We ran rev-vdW-DF2 on *CH$_{3}$CH$_{2}$OH → *CH$_{3}$CH$_{2}$O + *H on CH$_{2}$CHCH$_{2}$*-precovered Ru(0001), 2.9 CH$_{2}$CHCH$_{2}$* nm⁻² (1.02 nm² surface supercell) (remark: this method missed its lab check on clean surfaces' barriers; any barrier to entering the layer is left out) and found that its apparent activation energy relative to the gas-phase reactant is -0.12 eV.

When CH$_{3}$CH$_{2}$OH* dissociation to CH$_{3}$CHOH* and H* on the PhEt-covered Mo(110) surface (1.7 PhEt/nm²) (1.75 nm² cell, PhEt: ethylbenzene) is calculated with optB88-vdW//rev-vdW-DF2 (remark: the same calculation in rev-vdW-DF2 missed its lab check on clean surfaces' barriers; the search may have missed a lower arrangement of the layer; any barrier to entering the layer is left out), the apparent activation energy relative to the gas-phase reactant is -0.05 eV.

We ran r2SCAN+rVV10//rev-vdW-DF2 on the reaction (CH3)2NNH2* → N(CH3)2* + NH2* on Rh(111) precovered with 1.9 (MeCp) per nm² (1.57 nm² surface supercell) (remark: the same calculation in rev-vdW-DF2 missed its lab check on clean surfaces' barriers; any barrier to entering the layer is left out; the slab's lower magnetic state isn't used) and found that its apparent activation energy relative to the gas-phase reactant is -1.06 eV.

We ran rev-vdW-DF2 on CH$_{3}$CH$_{2}$I* → CH$_{3}$CHI* + H* on Ir(111) precovered with 11.6 F/nm² (1.03 nm² surface supercell) (remark: this method missed its lab check on clean surfaces' barriers; any barrier to entering the layer is left out) and found that its apparent activation energy relative to the gas-phase reactant is -1.62 eV.